the gas-phase protolysis Nb(CH3)3Cl2 + CH3OH → Nb(CH3O)(CH3)2Cl2 + CH4
functional: transition-state theory with Eckart tunneling on PBE0-D3(BJ)//ωB97X-D3(BJ)
remark: the same calculation in ωB97M-V missed its lab check on rates
log10 rate constant (cm3 molecule-1 s-1, 100 °C, high-P limit): -19.1
log10 rate constant (cm3 molecule-1 s-1, 200 °C, high-P limit): -18.3
log10 rate constant (cm3 molecule-1 s-1, 300 °C, high-P limit): -17.6
log10 rate constant (cm3 molecule-1 s-1, 400 °C, high-P limit): -17.2

gas-phase oxidative addition Ir(hfac)(CO)$_2$ + SiH$_2$Cl$_2$ → Ir(SiH$_2$Cl)(hfac)Cl(CO)$_2$, hfac: hexafluoroacetylacetonate
functional: transition-state theory with Eckart tunneling on PBE0-D3(BJ)//ωB97X-D3(BJ)
remark: the same calculation in ωB97M-V missed its lab check on rates; may be far slower at low pressure
log10 rate constant (cm3 molecule-1 s-1, 100 °C, high-P limit): -27.2
log10 rate constant (cm3 molecule-1 s-1, 200 °C, high-P limit): -24.7
log10 rate constant (cm3 molecule-1 s-1, 300 °C, high-P limit): -23.0
log10 rate constant (cm3 molecule-1 s-1, 400 °C, high-P limit): -21.8

gas-phase abstraction reaction of Nb(CH$_3$)$_3$Cl$_2$ with OH to give Nb(CH$_2$)(CH$_3$)$_2$Cl$_2$ and H$_2$O
functional: transition-state theory with Eckart tunneling on PBE0-D3(BJ)//ωB97X-D3(BJ)
remark: not checked against measurements
log10 rate constant (cm3 molecule-1 s-1, 100 °C, high-P limit): -10.4
log10 rate constant (cm3 molecule-1 s-1, 200 °C, high-P limit): -10.7
log10 rate constant (cm3 molecule-1 s-1, 300 °C, high-P limit): -10.9
log10 rate constant (cm3 molecule-1 s-1, 400 °C, high-P limit): -11.1

oxidative addition of H$_2$S to Rh(C$_2$H$_4$)$_2$(acac) in the gas phase, giving RhH(C$_2$H$_4$)$_2$(acac)(SH), acac: acetylacetonate
functional: transition-state theory with Eckart tunneling on PBE0-D3(BJ)//ωB97X-D3(BJ)
remark: the same calculation in ωB97M-V missed its lab check on rates; may be far slower at low pressure
log10 rate constant (cm3 molecule-1 s-1, 100 °C, high-P limit): -21.2
log10 rate constant (cm3 molecule-1 s-1, 200 °C, high-P limit): -19.5
log10 rate constant (cm3 molecule-1 s-1, 300 °C, high-P limit): -18.3
log10 rate constant (cm3 molecule-1 s-1, 400 °C, high-P limit): -17.4

ligand redistribution SnH(CH$_3$)$_3$(g) + SiH$_4$(g) → SnH$_2$(CH$_3$)$_2$(g) + SiH$_3$CH$_3$(g)
functional: transition-state theory with Eckart tunneling on PBE0-D3(BJ)//ωB97X-D3(BJ)
remark: not checked against measurements
log10 rate constant (cm3 molecule-1 s-1, 100 °C, high-P limit): -47.7
log10 rate constant (cm3 molecule-1 s-1, 200 °C, high-P limit): -40.4
log10 rate constant (cm3 molecule-1 s-1, 300 °C, high-P limit): -35.6
log10 rate constant (cm3 molecule-1 s-1, 400 °C, high-P limit): -32.2

AlH(CH$_3$)(NH$_2$) + NH$_3$ → AlH(NH$_2$)$_2$ + CH$_4$ (gas-phase protonolysis)
functional: transition-state theory with Eckart tunneling on CCSD(T)//ωB97X-D3(BJ)
remark: the same calculation in ωB97M-V missed its lab check on rates
log10 rate constant (cm3 molecule-1 s-1, 100 °C, high-P limit): -19.0
log10 rate constant (cm3 molecule-1 s-1, 200 °C, high-P limit): -17.8
log10 rate constant (cm3 molecule-1 s-1, 300 °C, high-P limit): -17.0
log10 rate constant (cm3 molecule-1 s-1, 400 °C, high-P limit): -16.3

Ga(C$_2$H$_5$)$_2$(NH$_2$) + NH$_3$ → Ga(C$_2$H$_5$)(NH$_2$)$_2$ + C$_2$H$_6$ (gas-phase protonolysis)
functional: transition-state theory with Eckart tunneling on PBE0-D3(BJ)//ωB97X-D3(BJ)
remark: the same calculation in ωB97M-V missed its lab check on rates
log10 rate constant (cm3 molecule-1 s-1, 100 °C, high-P limit): -23.8
log10 rate constant (cm3 molecule-1 s-1, 200 °C, high-P limit): -21.7
log10 rate constant (cm3 molecule-1 s-1, 300 °C, high-P limit): -20.2
log10 rate constant (cm3 molecule-1 s-1, 400 °C, high-P limit): -19.1

SnCl$_4$ + CH$_3$SH → Sn(CH$_3$S)Cl$_3$ + HCl (gas-phase protonolysis)
functional: transition-state theory with Eckart tunneling on PW6B95-D3(BJ)//ωB97X-D3(BJ)
remark: the same calculation in ωB97M-V missed its lab check on rates
log10 rate constant (cm3 molecule-1 s-1, 100 °C, high-P limit): -20.8
log10 rate constant (cm3 molecule-1 s-1, 200 °C, high-P limit): -19.4
log10 rate constant (cm3 molecule-1 s-1, 300 °C, high-P limit): -18.4
log10 rate constant (cm3 molecule-1 s-1, 400 °C, high-P limit): -17.7

gas-phase oxidative addition Cu(acac) + N2H4 → Cu(acac)(NH2)2, acac: acetylacetonate
functional: transition-state theory with Eckart tunneling on PBE0-D3(BJ)//ωB97X-D3(BJ)
remark: the same calculation in ωB97M-V missed its lab check on rates; spin-contaminated; may be far slower at low pressure; the pair may be trapped as a complex
log10 rate constant (cm3 molecule-1 s-1, 100 °C, high-P limit): -19.0
log10 rate constant (cm3 molecule-1 s-1, 200 °C, high-P limit): -17.9
log10 rate constant (cm3 molecule-1 s-1, 300 °C, high-P limit): -17.2
log10 rate constant (cm3 molecule-1 s-1, 400 °C, high-P limit): -16.7

gas-phase abstraction Cu(P(CH3)3)(acac) + NH2 → Cu(P(CH2)(CH3)2)(acac) + NH3, acac: acetylacetonate
functional: transition-state theory with Eckart tunneling on r2SCAN-D4//ωB97X-D3(BJ)
remark: not checked against measurements; overstated, as the saddle lies below the reactants
log10 rate constant (cm3 molecule-1 s-1, 100 °C, high-P limit): -9.5
log10 rate constant (cm3 molecule-1 s-1, 200 °C, high-P limit): -10.3
log10 rate constant (cm3 molecule-1 s-1, 300 °C, high-P limit): -11.0
log10 rate constant (cm3 molecule-1 s-1, 400 °C, high-P limit): -11.4

Si(CH$_3$)$_4$ + HI → SiI(CH$_3$)$_3$ + CH$_4$ (gas-phase protonolysis)
functional: transition-state theory with Eckart tunneling on r2SCAN-D4//ωB97X-D3(BJ)
remark: the same calculation in ωB97M-V missed its lab check on rates
log10 rate constant (cm3 molecule-1 s-1, 100 °C, high-P limit): -30.4
log10 rate constant (cm3 molecule-1 s-1, 200 °C, high-P limit): -26.7
log10 rate constant (cm3 molecule-1 s-1, 300 °C, high-P limit): -24.2
log10 rate constant (cm3 molecule-1 s-1, 400 °C, high-P limit): -22.5

silylation channel of the gas-phase MoCl$_4$ + Si$_2$Cl$_6$ reaction leading to Mo(SiCl$_3$)Cl$_3$ + SiCl$_4$
functional: transition-state theory with Eckart tunneling on ωB97M-V//ωB97X-D3(BJ)
remark: not checked against measurements
log10 rate constant (cm3 molecule-1 s-1, 100 °C, high-P limit): -41.1
log10 rate constant (cm3 molecule-1 s-1, 200 °C, high-P limit): -35.7
log10 rate constant (cm3 molecule-1 s-1, 300 °C, high-P limit): -32.1
log10 rate constant (cm3 molecule-1 s-1, 400 °C, high-P limit): -29.5

the gas-phase abstraction Ru(dmbd)(CO)3 + O → Ru(CH3C(CH2)C(CH2)CH2)(CO)3 + OH, dmbd: 2,3-dimethylbutadiene
functional: transition-state theory with Eckart tunneling on PW6B95-D3(BJ)//ωB97X-D3(BJ)
remark: not checked against measurements; in ωB97M-V at 300 °C it's limited by collisions, so only an upper bound; overstated, as the saddle lies below the reactants; the pair may be trapped as a complex
log10 rate constant (cm3 molecule-1 s-1, 100 °C, high-P limit): -9.2
log10 rate constant (cm3 molecule-1 s-1, 200 °C, high-P limit): -9.2
log10 rate constant (cm3 molecule-1 s-1, 300 °C, high-P limit): -9.2
log10 rate constant (cm3 molecule-1 s-1, 400 °C, high-P limit): -9.1

the gas-phase oxidative addition RhH(CO)3 + H2S → RhH2(SH)(CO)3
functional: transition-state theory with Eckart tunneling on ωB97M-V//ωB97X-D3(BJ)
remark: this method missed its lab check on rates; may be far slower at low pressure
log10 rate constant (cm3 molecule-1 s-1, 100 °C, high-P limit): -18.9
log10 rate constant (cm3 molecule-1 s-1, 200 °C, high-P limit): -17.8
log10 rate constant (cm3 molecule-1 s-1, 300 °C, high-P limit): -17.0
log10 rate constant (cm3 molecule-1 s-1, 400 °C, high-P limit): -16.4

gas-phase abstraction Sc(Me-amd)Cp2 + CH3 → Sc(CH3NC(CH2)NCH3)Cp2 + CH4, Me-amd: N,N'-dimethylacetamidinate
functional: transition-state theory with Eckart tunneling on r2SCAN-D4//ωB97X-D3(BJ)
remark: not checked against measurements
log10 rate constant (cm3 molecule-1 s-1, 100 °C, high-P limit): -17.2
log10 rate constant (cm3 molecule-1 s-1, 200 °C, high-P limit): -16.7
log10 rate constant (cm3 molecule-1 s-1, 300 °C, high-P limit): -16.2
log10 rate constant (cm3 molecule-1 s-1, 400 °C, high-P limit): -15.9

ligand redistribution Al(CH$_3$)$_2$Cl(g) + SiH(CH$_3$)$_3$(g) → AlH(CH$_3$)$_2$(g) + SiCl(CH$_3$)$_3$(g)
functional: transition-state theory with Eckart tunneling on r2SCAN-D4//ωB97X-D3(BJ)
remark: not checked against measurements
log10 rate constant (cm3 molecule-1 s-1, 100 °C, high-P limit): -24.1
log10 rate constant (cm3 molecule-1 s-1, 200 °C, high-P limit): -22.3
log10 rate constant (cm3 molecule-1 s-1, 300 °C, high-P limit): -21.0
log10 rate constant (cm3 molecule-1 s-1, 400 °C, high-P limit): -20.1

SiCl(CH$_3$)$_3$ + PH$_3$ → CH$_3$Si(CH$_3$)$_2$PH$_2$ + HCl (gas-phase protonolysis)
functional: transition-state theory with Eckart tunneling on r2SCAN-D4//ωB97X-D3(BJ)
remark: the same calculation in ωB97M-V missed its lab check on rates
log10 rate constant (cm3 molecule-1 s-1, 100 °C, high-P limit): -32.7
log10 rate constant (cm3 molecule-1 s-1, 200 °C, high-P limit): -28.6
log10 rate constant (cm3 molecule-1 s-1, 300 °C, high-P limit): -26.0
log10 rate constant (cm3 molecule-1 s-1, 400 °C, high-P limit): -24.1

gas-phase protolysis ScCp2Cl + HI → ScCpClI + CpH
functional: transition-state theory with Eckart tunneling on PBE0-D3(BJ)//ωB97X-D3(BJ)
remark: the same calculation in ωB97M-V missed its lab check on rates
log10 rate constant (cm3 molecule-1 s-1, 100 °C, high-P limit): -13.9
log10 rate constant (cm3 molecule-1 s-1, 200 °C, high-P limit): -14.0
log10 rate constant (cm3 molecule-1 s-1, 300 °C, high-P limit): -14.0
log10 rate constant (cm3 molecule-1 s-1, 400 °C, high-P limit): -14.0

SiF(OCH$_3$)$_3$ + CH$_3$OH → Si(OCH$_3$)$_4$ + HF (gas-phase protonolysis)
functional: transition-state theory with Eckart tunneling on r2SCAN-D4//ωB97X-D3(BJ)
remark: the same calculation in ωB97M-V missed its lab check on rates
log10 rate constant (cm3 molecule-1 s-1, 100 °C, high-P limit): -27.1
log10 rate constant (cm3 molecule-1 s-1, 200 °C, high-P limit): -24.5
log10 rate constant (cm3 molecule-1 s-1, 300 °C, high-P limit): -22.8
log10 rate constant (cm3 molecule-1 s-1, 400 °C, high-P limit): -21.6

Nb(NH$_2$)Cl$_4$ + NH$_3$ → Nb(NH$_2$)$_2$Cl$_3$ + HCl (gas-phase protonolysis)
functional: transition-state theory with Eckart tunneling on ωB97M-V//ωB97X-D3(BJ)
remark: this method missed its lab check on rates; a lower saddle may exist
log10 rate constant (cm3 molecule-1 s-1, 100 °C, high-P limit): -20.3
log10 rate constant (cm3 molecule-1 s-1, 200 °C, high-P limit): -18.8
log10 rate constant (cm3 molecule-1 s-1, 300 °C, high-P limit): -17.8
log10 rate constant (cm3 molecule-1 s-1, 400 °C, high-P limit): -17.1

reaction of W(OH)F5 with H2O to form W(OH)2F4 and HF in the gas phase
functional: transition-state theory with Eckart tunneling on PW6B95-D3(BJ)//ωB97X-D3(BJ)
remark: the same calculation in ωB97M-V missed its lab check on rates
log10 rate constant (cm3 molecule-1 s-1, 100 °C, high-P limit): -24.2
log10 rate constant (cm3 molecule-1 s-1, 200 °C, high-P limit): -22.2
log10 rate constant (cm3 molecule-1 s-1, 300 °C, high-P limit): -20.9
log10 rate constant (cm3 molecule-1 s-1, 400 °C, high-P limit): -19.9

AlH(CH$_3$)$_2$ + CH$_3$SH → Al(CH$_3$S)(CH$_3$)$_2$ + H$_2$ (gas-phase protonolysis)
functional: transition-state theory with Eckart tunneling on CCSD(T)//ωB97X-D3(BJ)
remark: the same calculation in ωB97M-V missed its lab check on rates; overstated, as the saddle lies below the reactants
log10 rate constant (cm3 molecule-1 s-1, 100 °C, high-P limit): -15.0
log10 rate constant (cm3 molecule-1 s-1, 200 °C, high-P limit): -14.9
log10 rate constant (cm3 molecule-1 s-1, 300 °C, high-P limit): -14.8
log10 rate constant (cm3 molecule-1 s-1, 400 °C, high-P limit): -14.7

gas-phase protolysis Ru(Me-amd)2(CO)2 + CH3OH → Ru(Me-amd)(CH3O)(CO)2 + HMe-amd, HMe-amd: N,N'-dimethylacetamidine, Me-amd: N,N'-dimethylacetamidinate
functional: transition-state theory with Eckart tunneling on ωB97M-V//ωB97X-D3(BJ)
remark: this method missed its lab check on rates
log10 rate constant (cm3 molecule-1 s-1, 100 °C, high-P limit): -23.9
log10 rate constant (cm3 molecule-1 s-1, 200 °C, high-P limit): -20.3
log10 rate constant (cm3 molecule-1 s-1, 300 °C, high-P limit): -18.4
log10 rate constant (cm3 molecule-1 s-1, 400 °C, high-P limit): -17.7

Ti(CH$_3$O)$_2$F$_2$ + CH$_3$OH → Ti(CH$_3$O)$_3$F + HF (gas-phase protonolysis)
functional: transition-state theory with Eckart tunneling on CCSD(T)//ωB97X-D3(BJ)
remark: the same calculation in ωB97M-V missed its lab check on rates; its basis overbinds saddles with such heavy atoms, so the barrier is probably too low
log10 rate constant (cm3 molecule-1 s-1, 100 °C, high-P limit): -17.2
log10 rate constant (cm3 molecule-1 s-1, 200 °C, high-P limit): -16.7
log10 rate constant (cm3 molecule-1 s-1, 300 °C, high-P limit): -16.4
log10 rate constant (cm3 molecule-1 s-1, 400 °C, high-P limit): -16.1

gas-phase protolysis Ta((CH3)3CN)(N(CH3)2)3 + CH3CH(CH3)OH → Ta(CH3CH(CH3)O)((CH3)3CN)(N(CH3)2)2 + HN(CH3)2
functional: transition-state theory with Eckart tunneling on PBE0-D3(BJ)//ωB97X-D3(BJ)
remark: the same calculation in ωB97M-V missed its lab check on rates; overstated, as the saddle lies below the reactants
log10 rate constant (cm3 molecule-1 s-1, 100 °C, high-P limit): -12.3
log10 rate constant (cm3 molecule-1 s-1, 200 °C, high-P limit): -13.2
log10 rate constant (cm3 molecule-1 s-1, 300 °C, high-P limit): -13.7
log10 rate constant (cm3 molecule-1 s-1, 400 °C, high-P limit): -14.0

Sn(OH)$_3$Cl + H$_2$O → Sn(OH)$_4$ + HCl (gas-phase protonolysis)
functional: transition-state theory with Eckart tunneling on PBE0-D3(BJ)//ωB97X-D3(BJ)
remark: the same calculation in ωB97M-V missed its lab check on rates
log10 rate constant (cm3 molecule-1 s-1, 100 °C, high-P limit): -19.4
log10 rate constant (cm3 molecule-1 s-1, 200 °C, high-P limit): -18.2
log10 rate constant (cm3 molecule-1 s-1, 300 °C, high-P limit): -17.5
log10 rate constant (cm3 molecule-1 s-1, 400 °C, high-P limit): -17.0

ligand redistribution WOF$_4$(g) + Al(C$_2$H$_5$)$_3$(g) → WO(C$_2$H$_5$)F$_3$(g) + Al(C$_2$H$_5$)$_2$F(g)
functional: transition-state theory with Eckart tunneling on PW6B95-D3(BJ)//ωB97X-D3(BJ)
remark: not checked against measurements; overstated, as the saddle lies below the reactants
log10 rate constant (cm3 molecule-1 s-1, 100 °C, high-P limit): -10.4
log10 rate constant (cm3 molecule-1 s-1, 200 °C, high-P limit): -11.4
log10 rate constant (cm3 molecule-1 s-1, 300 °C, high-P limit): -12.0
log10 rate constant (cm3 molecule-1 s-1, 400 °C, high-P limit): -12.5

gas-phase protolysis NbH3Cp2 + HCOOH → NbH3(HCOO)Cp + CpH
functional: transition-state theory with Eckart tunneling on r2SCAN-D4//ωB97X-D3(BJ)
remark: the same calculation in ωB97M-V missed its lab check on rates; part of the path wasn't followed, so the barrier may be higher
log10 rate constant (cm3 molecule-1 s-1, 100 °C, high-P limit): -32.4
log10 rate constant (cm3 molecule-1 s-1, 200 °C, high-P limit): -28.5
log10 rate constant (cm3 molecule-1 s-1, 300 °C, high-P limit): -25.9
log10 rate constant (cm3 molecule-1 s-1, 400 °C, high-P limit): -24.1

the gas-phase ligand exchange ReF6 + SiH2Cl2 → ReHF5 + SiHCl2F
functional: transition-state theory with Eckart tunneling on ωB97M-V//ωB97X-D3(BJ)
remark: not checked against measurements; strong spin-orbit coupling is left out
log10 rate constant (cm3 molecule-1 s-1, 100 °C, high-P limit): -26.2
log10 rate constant (cm3 molecule-1 s-1, 200 °C, high-P limit): -23.8
log10 rate constant (cm3 molecule-1 s-1, 300 °C, high-P limit): -22.2
log10 rate constant (cm3 molecule-1 s-1, 400 °C, high-P limit): -21.0

the gas-phase abstraction Ti(CH3)Cl3 + Cl → Ti(CH2)Cl3 + HCl
functional: transition-state theory with Eckart tunneling on PW6B95-D3(BJ)//ωB97X-D3(BJ)
remark: not checked against measurements
log10 rate constant (cm3 molecule-1 s-1, 100 °C, high-P limit): -10.5
log10 rate constant (cm3 molecule-1 s-1, 200 °C, high-P limit): -10.7
log10 rate constant (cm3 molecule-1 s-1, 300 °C, high-P limit): -10.9
log10 rate constant (cm3 molecule-1 s-1, 400 °C, high-P limit): -11.0

HfCl4 + (CH3)2NNH2 → Hf(CH3N(CH3)NH)Cl3 + HCl (protonolysis, gas phase)
functional: transition-state theory with Eckart tunneling on PBE0-D3(BJ)//ωB97X-D3(BJ)
remark: the same calculation in ωB97M-V missed its lab check on rates
log10 rate constant (cm3 molecule-1 s-1, 100 °C, high-P limit): -16.6
log10 rate constant (cm3 molecule-1 s-1, 200 °C, high-P limit): -16.3
log10 rate constant (cm3 molecule-1 s-1, 300 °C, high-P limit): -16.0
log10 rate constant (cm3 molecule-1 s-1, 400 °C, high-P limit): -15.7

ligand redistribution MoO$_2$(CH$_3$)Br(g) + Al(CH$_3$)$_3$(g) → MoO$_2$(CH$_3$)$_2$(g) + Al(CH$_3$)$_2$Br(g)
functional: transition-state theory with Eckart tunneling on r2SCAN-D4//ωB97X-D3(BJ)
remark: not checked against measurements; a lower saddle may exist; overstated, as the saddle lies below the reactants
log10 rate constant (cm3 molecule-1 s-1, 100 °C, high-P limit): -11.5
log10 rate constant (cm3 molecule-1 s-1, 200 °C, high-P limit): -12.5
log10 rate constant (cm3 molecule-1 s-1, 300 °C, high-P limit): -13.1
log10 rate constant (cm3 molecule-1 s-1, 400 °C, high-P limit): -13.5